Calculated properties

Within r2SCAN+rVV10, C₈H₁₀O₈ in P2₁/c is found to have a volume of 8.5 Å³/atom.

C22H14BrN3 in Cc was studied in r2SCAN+rVV10, where its volume equals 10.4 Å³/atom.

Within r²SCAN, Co4AsP3 in Pm is found to have a volume of 11.8 Å³/atom.

Within r2SCAN+rVV10, YTl₃I₆ in C2 is found to have a volume of 44.2 Å³/atom.